Task: estimate the DFT (r2SCAN) result for TaNbC in P3m1, #156.
Answer: average atomic basin volume of tantalum from Bader analysis 15.8 Å3, average atomic basin volume of niobium from Bader analysis 14.8 Å3 and average atomic basin volume of carbon from Bader analysis 11.2 Å3

Task: estimate the r²SCAN+rVV10 result for K₂Ga₂As₃ in P2₁/c, #14.
Answer: average atomic basin volume of potassium from Bader analysis 22.0 Å3, average atomic basin volume of gallium from Bader analysis 16.6 Å3 and average atomic basin volume of arsenic from Bader analysis 34.0 Å3

Q: What does r²SCAN+rVV10 give for K₂Ni₃Te₄ in Fmmm, #69?
A: The average atomic basin volume of potassium from Bader analysis is 22.4 Å3, the average atomic basin volume of nickel from Bader analysis is 16.9 Å3 and the average atomic basin volume of tellurium from Bader analysis is 36.7 Å3.

Task: estimate the r²SCAN+rVV10 result for SrLaAuSeS2 in Cmcm.
Answer: average atomic basin volume of strontium from Bader analysis 19.5 Å3, average atomic basin volume of lanthanum from Bader analysis 20.6 Å3, average atomic basin volume of gold from Bader analysis 23.1 Å3, average atomic basin volume of selenium from Bader analysis 29.9 Å3 and average atomic basin volume of sulfur from Bader analysis 30.0 Å3

Task: estimate the DFT (r2SCAN) result for PtCu in P-6m2.
Answer: average atomic basin volume of platinum from Bader analysis 16.4 Å3 and average atomic basin volume of copper from Bader analysis 11.0 Å3

Q: What does DFT (r2SCAN) give for SrNi₃B in Imma, #74?
A: The average atomic basin volume of strontium from Bader analysis is 17.8 Å3, the average atomic basin volume of nickel from Bader analysis is 15.3 Å3 and the average atomic basin volume of boron from Bader analysis is 9.4 Å3.

Q: What does r²SCAN+rVV10 give for RbK2AlP2 in Ibam?
A: The average atomic basin volume of rubidium from Bader analysis is 29.4 Å3, the average atomic basin volume of potassium from Bader analysis is 24.9 Å3, the average atomic basin volume of aluminum from Bader analysis is 7.0 Å3 and the average atomic basin volume of phosphorus from Bader analysis is 45.9 Å3.

Q: What does DFT (r2SCAN) give for Hf₂TiAuC in P4/mmm, #123?
A: The average atomic basin volume of hafnium from Bader analysis is 13.8 Å3, the average atomic basin volume of titanium from Bader analysis is 10.7 Å3, the average atomic basin volume of gold from Bader analysis is 30.7 Å3 and the average atomic basin volume of carbon from Bader analysis is 13.5 Å3.

Q: What does DFT (r2SCAN) give for ZrNiIr in P63/mmc?
A: The average atomic basin volume of zirconium from Bader analysis is 11.9 Å3, the average atomic basin volume of nickel from Bader analysis is 13.0 Å3 and the average atomic basin volume of iridium from Bader analysis is 20.1 Å3.

Q: What does DFT (r2SCAN) give for CaPtCuGe₂ in I-4m2, #119?
A: The average atomic basin volume of calcium from Bader analysis is 13.7 Å3, the average atomic basin volume of platinum from Bader analysis is 23.7 Å3, the average atomic basin volume of copper from Bader analysis is 14.7 Å3 and the average atomic basin volume of germanium from Bader analysis is 19.3 Å3.

Task: estimate the DFT (r2SCAN) result for Nb2CoSi2 in C2/m.
Answer: average atomic basin volume of niobium from Bader analysis 14.4 Å3, average atomic basin volume of cobalt from Bader analysis 12.8 Å3 and average atomic basin volume of silicon from Bader analysis 14.6 Å3

Q: What does DFT (r2SCAN) give for Zr2Ti2Co in C2/m?
A: The average atomic basin volume of zirconium from Bader analysis is 19.0 Å3, the average atomic basin volume of titanium from Bader analysis is 16.6 Å3 and the average atomic basin volume of cobalt from Bader analysis is 20.1 Å3.

Q: What does DFT (r2SCAN) give for LaTiRh in P4/nmm?
A: The average atomic basin volume of lanthanum from Bader analysis is 25.3 Å3, the average atomic basin volume of titanium from Bader analysis is 11.7 Å3 and the average atomic basin volume of rhodium from Bader analysis is 29.4 Å3.

Q: What does DFT (r2SCAN) give for LaAuIn₆ in P4/mmm, #123?
A: The average atomic basin volume of lanthanum from Bader analysis is 27.9 Å3, the average atomic basin volume of gold from Bader analysis is 26.1 Å3 and the average atomic basin volume of indium from Bader analysis is 25.9 Å3.

Task: estimate the DFT (r2SCAN) result for Y₅PS₅ in C2/m, #12.
Answer: average atomic basin volume of yttrium from Bader analysis 14.9 Å3, average atomic basin volume of phosphorus from Bader analysis 30.0 Å3 and average atomic basin volume of sulfur from Bader analysis 30.4 Å3

Task: estimate the DFT (r2SCAN) result for Ti₂AlGe₃ in Amm2, #38.
Answer: average atomic basin volume of titanium from Bader analysis 10.9 Å3, average atomic basin volume of aluminum from Bader analysis 10.8 Å3 and average atomic basin volume of germanium from Bader analysis 20.8 Å3

Task: estimate the r²SCAN+U result for MgCr₇(SO₄)₁₂ in P1, #1.
Answer: average atomic basin volume of magnesium from Bader analysis 4.5 Å3, average atomic basin volume of chromium from Bader analysis 7.6 Å3, average atomic basin volume of sulfur from Bader analysis 3.4 Å3 and average atomic basin volume of oxygen from Bader analysis 14.9 Å3

Task: estimate the DFT (r2SCAN) result for FePd₄Cu in Cmmm, #65.
Answer: average atomic basin volume of iron from Bader analysis 10.3 Å3, average atomic basin volume of palladium from Bader analysis 15.7 Å3 and average atomic basin volume of copper from Bader analysis 10.9 Å3

Task: estimate the DFT (r2SCAN) result for La₈Co₃Ru in Cm, #8.
Answer: average atomic basin volume of lanthanum from Bader analysis 35.6 Å3, average atomic basin volume of cobalt from Bader analysis 26.3 Å3 and average atomic basin volume of ruthenium from Bader analysis 31.8 Å3

Q: What does DFT (r2SCAN) give for Sc₂ZnSe in Cmcm, #63?
A: The average atomic basin volume of scandium from Bader analysis is 12.3 Å3, the average atomic basin volume of zinc from Bader analysis is 25.8 Å3 and the average atomic basin volume of selenium from Bader analysis is 29.0 Å3.

Task: estimate the r²SCAN+U result for BaAg₂PuCl₈ in P-1, #2.
Answer: average atomic basin volume of silver from Bader analysis 22.2 Å3, average atomic basin volume of barium from Bader analysis 29.0 Å3, average atomic basin volume of plutonium from Bader analysis 18.1 Å3 and average atomic basin volume of chlorine from Bader analysis 32.8 Å3

Task: estimate the DFT (r2SCAN) result for Hf₅Rh₂In₄ in Pbam, #55.
Answer: average atomic basin volume of hafnium from Bader analysis 16.2 Å3, average atomic basin volume of rhodium from Bader analysis 22.4 Å3 and average atomic basin volume of indium from Bader analysis 23.7 Å3

Q: What does DFT (r2SCAN) give for Cu₂MgTiSe₄ in I-42m, #121?
A: The average atomic basin volume of copper from Bader analysis is 15.3 Å3, the average atomic basin volume of magnesium from Bader analysis is 6.9 Å3, the average atomic basin volume of titanium from Bader analysis is 11.6 Å3 and the average atomic basin volume of selenium from Bader analysis is 33.4 Å3.

Q: What does r²SCAN+rVV10 give for Ba8RhP3I4 in R-3m?
A: The average atomic basin volume of barium from Bader analysis is 30.0 Å3, the average atomic basin volume of rhodium from Bader analysis is 40.5 Å3, the average atomic basin volume of phosphorus from Bader analysis is 43.2 Å3 and the average atomic basin volume of iodine from Bader analysis is 53.9 Å3.